Compound & Symmetry & Case & Method & Remark & Result \\
\hline
TiGe3 & P21/m & - & r2SCAN & - & formation energy per atom -0.3 eV per atom \\
Au2MoS4 & C2/m & compare: mixture & BEEF-vdW & relaxed again to a c axis 7% longer than its try's & formation energy calculated with the BEEF-vdW functional -0.364 eV per atom; formation energy uncertainty from the BEEF-vdW ensemble 0.078 eV per atom; uncertainty in the energy above the competing-phase mixture 21 meV/atom; proportion of ensemble members predicting it to be more stable than the competing-phase mixture 2 % \\